Calculated properties

At the GFN1-xTB (tight binding) level, Pt8SeS7 [P1] (+1.6% uniaxial strain along [010], other dimensions held) shows an energy relative to the unstrained cell of 2.309 meV/atom and a uniaxial stress, positive in tension of 2.543 GPa.
According to SevenNet-l3i5 (machine-learned potential), Ba2HgSbBi [Cmc21] (+0.75% biaxial strain in the (001) plane) has an energy relative to the unstrained cell of 0.521 meV/atom and a mean in-plane stress, positive in tension of 0.272 GPa.
At the SevenNet-0 (machine-learned potential) level, BaCu₄Se₃ [Cmcm, no. 63] (-1.5% (100) biaxial strain) shows an energy relative to the unstrained cell of 2.130 meV/atom and a mean in-plane stress, positive in tension of -1.133 GPa.
At the DFT (r2SCAN) level, BaCuSb [P6₃/mmc, no. 194] (+1.5% (101̄0) biaxial strain) shows an energy relative to the unstrained cell of 3.702 meV/atom and a mean in-plane stress, positive in tension of 1.433 GPa.